Task: estimate the r²SCAN+rVV10 result for monoclinic ordered Ba<sub>3</sub>GaI<sub>1.5</sub>Br<sub>0.5</sub> (C2/m, No. 12).
Answer: saturation magnetization 0.004 T and P(E<sub>F</sub>) -22 %